{"formula": "Sn2GeSi7", "sg": "R3m", "xc": "PET-OMAD-S (machine-learned potential)", "formation energy [eV per atom]": 0.1}
{"formula": "K₂PtS₂", "sg": "Cmc2₁", "xc": "r2SCAN", "formation energy [eV per atom]": -1.1}
{"formula": "VGaRu₂", "sg": "P4/mmm", "xc": "LDA", "formation energy [eV per atom]": -0.4}
{"formula": "YScIn₂N₄", "sg": "Cmmm", "xc": "MACE-MPA-0 (machine-learned potential)", "formation energy [eV per atom]": -0.8}
{"formula": "CsAgO₂", "sg": "C2/c", "xc": "HSE06", "formation energy [eV per atom]": -0.5}
{"formula": "LaYMn₂Co₂P₄", "sg": "C222", "xc": "MACE-MPA-0 (machine-learned potential)", "formation energy [eV per atom]": -1.0}
{"formula": "PtCuAl", "sg": "P3̄m1", "xc": "SevenNet-0 (machine-learned potential)", "formation energy [eV per atom]": -0.7}
{"formula": "Ir5Ru3", "sg": "P4/mmm", "xc": "BEEF-vdW", "formation energy [eV per atom]": 0.0}